According to r²SCAN, the (100) surface of monoclinic Be4Ga2Ge3SiN10 (P21) has an ionization potential of 6.05 eV. According to r²SCAN+U, monoclinic NiFe2O4 (nickel ferrite) (C2/m) has a theoretical density of 5.38 g/cc and a formation energy with respect to competing phases of 33 meV/atom. Experimentally, NiFe2O4 (inverse spinel, Fd-3m) has a density of 5.33 g/cm³ (powder).